DFT results

| crystal | case | functional | remark | result |
|---|---|---|---|---|
| hydroxylated α-cristobalite SiO2(101) with 4.9 single silanols per nm² | reaction O-MoCl4* + HCOOH → O-MoCl3(O2CH)* + HCl (co-reactant's ligand exchange; following O-H* + MoCl5 → O-MoCl4* + HCl; the grafted Mo is bonded to one O of the surface), A = 1.63 nm² per surface cell | r2SCAN+rVV10 | not checked against measurements | binding energy before reaction (negative if bound) -0.94 eV; reaction energy with both reactants and products at infinite separation -0.18 eV; energy of reaction from isolated reactants to adsorbed products, before any product desorbs -0.24 eV |
| Si(111):H with one H per top Si | etch step (*Si)2SiBr2 + Br2(g) → (*Si)SiBr3 + *SiBr (Br2 breaking the Si-Si back bond; once the site has reacted with 1 HBr), surface area of 1.15 nm² per cell | r2SCAN+rVV10 | not checked against measurements | initial-state adsorption energy E_ads (negative values indicate binding) -0.33 eV; ΔE_rxn (separated reactants → product, most favourable site found) -1.05 eV |
| H-covered Ge(110) surface, apart from the reacting sites | reaction Si3H8(g) → Si2H5* + SiH3* (dissociative adsorption) at two bonded surface atoms (bare Ge and bare Ge), A = 1.36 nm² per surface cell | rev-vdW-DF2//r2SCAN+rVV10 | not checked against measurements | binding energy before reaction (negative if bound) -0.48 eV; product energy referenced to the separated reactants -1.57 eV |
| bixbyite-structure In2O3(111) fluorinated to 3.4 F per nm² | ligand transfer F* + SiCl4 → Cl* + SiFCl3, which hands Cl to a top In atom (originally bonded to 3 O and 3 F), surface area of 1.78 nm² per cell | HSE06-D3(BJ)//r2SCAN+rVV10 | not checked against measurements | initial-state adsorption energy E_ads (negative values indicate binding) -0.59 eV; energy of the separated products relative to the separated reactants -1.01 eV; energy of reaction from the isolated reactants to the adsorbed products, without desorption -1.61 eV; product desorption energy 0.60 eV |
| hydroxylated monoclinic HfO2(-111), with 2.3 terminal OH and 2.3 bridging OH per nm² | reaction O-H* + Si(nPr)(OMe)3 → O-Si(nPr)(OMe)2* + MeOH (first ligand exchange), 1.31 nm² cell | HSE06-D3(BJ)//r2SCAN+rVV10 | not checked against measurements | binding energy before reaction (negative if bound) -2.23 eV; reaction energy with both reactants and products at infinite separation -1.82 eV; energy change from the separated reactants to the separated products, at the energetically preferred site found -2.13 eV; energy of reaction from isolated reactants to adsorbed products, before any product desorbs -2.98 eV; desorption energy of the gaseous product 1.15 eV |
| H-covered Si0.5Ge0.5(001)-2×1, strained to the lattice of Si (−2.0%) | reaction SiCl2(g) + H* → SiHCl2* (insertion in a surface bond) at a surface Si atom, 2.36 nm² cell | ωB97M-V//r2SCAN+rVV10 | not checked against measurements; one random arrangement of the alloy | binding energy before reaction (negative if bound) -0.57 eV; product energy referenced to the separated reactants -1.80 eV |
| (11-20) surface of α-AlF3 | ligand transfer F* + Al(CH3)3 → CH3* + AlF(CH3)2, which hands CH3 to a top Al atom (originally bonded to 5 F), surface area of 1.39 nm² per cell | RPBE//r2SCAN+rVV10 | not checked against measurements | initial-state adsorption energy E_ads (negative values indicate binding) -0.66 eV; energy of the separated products relative to the separated reactants -0.22 eV; energy of reaction from the isolated reactants to the adsorbed products, without desorption -0.93 eV; product desorption energy 0.71 eV |
| AlN (000-1) surface, 2×2, Al adatoms, otherwise adsorbate-free | reaction NH3(g) → NH2* + H* (dissociative adsorption; NH2 goes to the Al adatom and H to the N rest atom) at an adatom and the nearest rest atom (bare Al and bare N), A = 1.00 nm² per surface cell | HSE06-D3(BJ)//r2SCAN+rVV10 | not checked against measurements | binding energy before reaction (negative if bound) -1.91 eV; product energy referenced to the separated reactants -3.24 eV |
| 4H-SiC(0001) with a monolayer of OH (one on each top-layer Si) | etch step (*C)3Si(OH) + HCl(g) → (*C)2SiCl(OH) + *CH (HCl breaking the Si-C back bond), simulation cell of 0.98 nm² | HSE06-D3(BJ)//r2SCAN+rVV10 with a ωB97M-V cluster correction | not checked against measurements; on the hexagonally stacked one of this polytype's two terraces | binding energy of the reactant to the surface (negative if bound) -0.31 eV; relative energy of the product (separated reactants = 0) 2.83 eV |
| β-Si3N4(0001) with 6.0 NH2 and 6.0 NH per nm² | reaction N-H* + Si2H6 → N-SiH3* + SiH4 (first ligand exchange), 1.50 nm² cell | RPBE//r2SCAN+rVV10 | not checked against measurements | binding energy before reaction (negative if bound) 0.45 eV; reaction energy with both reactants and products at infinite separation -0.28 eV; energy of reaction from isolated reactants to adsorbed products, before any product desorbs -0.03 eV; desorption energy of the gaseous product -0.25 eV |
| clean GaAs(001)-c(4×4)α | reaction Zn(CH3)2(g) → ZnCH3* + CH3* (dissociative adsorption; ZnCH3 goes to the Ga atom and CH3 to the As atom) at the two atoms of one dimer (bare Ga and bare As), the dimer is the middle one of its block, 1.28 nm² cell | RPBE//r2SCAN+rVV10 | not checked against measurements | binding energy before reaction (negative if bound) 0.38 eV; product energy referenced to the separated reactants -0.05 eV |
| pristine wurtzite ZnO(10-10) | ligand transfer O* + CF4 → O-CF3* + F*, which hands F to a top Zn atom (originally bonded to 3 O), surface area of 1.34 nm² per cell | RPBE//r2SCAN+rVV10 | not checked against measurements | initial-state adsorption energy E_ads (negative values indicate binding) 0.18 eV; energy of reaction, separated reactants to product -0.79 eV |